{"formula": "gas-phase reaction HfCpCl3 + Si(OH)3(Si(OH)3) → Hf(Si(OH)3)CpCl2 + SiCl(OH)3", "case": "second reactant: a molecular model of an oxygen vacancy, which is an Si-Si bond; surface modeled: silica", "xc": "transition-state theory with Eckart tunneling on PW6B95-D3(BJ)//ωB97X-D3(BJ)", "remark": "not checked against measurements; another of the model's groups binds in the highest saddle, which may lie too low; a far lower saddle may exist", "decadic logarithm of the reaction rate constant in cm³ per molecule per second at 100 °C in the high-pressure limit": -23.8, "decadic logarithm of the reaction rate constant in cm³ per molecule per second at 200 °C in the high-pressure limit": -22.8, "decadic logarithm of the reaction rate constant in cm³ per molecule per second at 300 °C in the high-pressure limit": -22.1, "decadic logarithm of the reaction rate constant in cm³ per molecule per second at 400 °C in the high-pressure limit": -21.6}
{"formula": "amorphous gallium-zinc oxide (2:1 Ga:Zn)", "case": "O atom (bonded to 2 Ga and 2 Zn; 2.63 Å from the defect) at an O vacancy (charge 0; the missing O was bonded to 3 Ga; nearest metals Ga at 1.6 Å, Ga at 1.7 Å, Ga at 2.4 Å, Ga at 2.8 Å and Zn at 3.1 Å)", "xc": "DFT-r2SCAN", "remark": "not checked against measurements; a learned potential made the glass; includes a lasting rearrangement of the glass; with the core hole its sign may differ", "initial-state chemical shift of the O 1s binding energy from its mean in the defect-free film [eV]": -0.50, "defect-induced initial-state shift in the O 1s binding energy of the same atom [eV]": -0.08}
{"formula": "a-InGaZnO (In:Ga:Zn = 1:3:6)", "case": "Ga atom (bonded to 4 O at 1.80 to 1.87 Å) (the 2nd highest in coupling of 4 such), non-defective cell, melt-quench realization 3", "xc": "r2SCAN with semicore states", "remark": "such values missed their lab check; a learned potential made the glass", "gallium-71 quadrupolar coupling C_Q [MHz]": 20.1}
{"formula": "cubic nickel monoaluminide (NiAl)", "sg": "Pm-3m, No. 221", "case": "substitutional Si on the Al site (SiAl)", "xc": "optB86b-vdW on r2SCAN geometries", "remark": "not checked against measurements", "solution energy of Si relative to bulk Si and bulk Al [eV]": 0.38}
{"formula": "amorphous In-Ga oxide (In:Ga = 3:1)", "case": "O atom (bonded to 3 In; to 4 In without the defect; 2.40 Å from the defect) at an O vacancy (charge +2; the missing O was bonded to 3 In and 1 Ga; nearest metals In at 2.4 Å, In at 2.4 Å, In at 2.7 Å, Ga at 3.0 Å and Ga at 3.5 Å)", "xc": "HSE06 on r2SCAN geometries", "remark": "such values missed their lab check; a learned potential made the glass; includes a lasting rearrangement of the glass", "¹⁷O quadrupole coupling C_Q (eQV_zz/h) [MHz]": 5.76}
{"formula": "bare (0001) face of beta-Si3N4", "case": "surface Si atom (bonded to 3 N, and to N of the adsorbate; 0.3 Å below the adsorbate-free surface's top heavy atom) beside intact adsorbed aniline, surface coverage 0.67 nm⁻²", "xc": "r2SCAN+rVV10", "remark": "the surface is metastable, as it has a lower form", "shortest Si–N bond [Å]": 1.61, "longest Si–N bond length [Å]": 1.77, "silicon–nitrogen bond distance to the adsorbate [Å]": 1.88}
{"formula": "L12 TaRh3", "sg": "Pm-3m, No. 221", "xc": "r2SCAN with spin–orbit coupling + Boltzmann transport", "remark": "the same calculation in r2SCAN missed its lab check", "phonon-limited electron mean free path at 295 K, calculated as ρλ divided by the phonon-limited resistivity [nm]": 11.8, "electronic mean free path at 295 K, weighted by contribution to the current [nm]": 13.8}
{"formula": "tetragonal zirconium(IV) oxide (ZrO2)", "sg": "P42/nmc, No. 137", "case": "interstitial Mn atom (Mn_i)", "xc": "DD-RSH-CAM", "remark": "a lower state may be missing; less sure for a partly filled d or f shell; this method missed its lab check", "ε(−/0) − Ev [eV]": 6.01, "Ec − ε(−/0) [eV]": 0.66}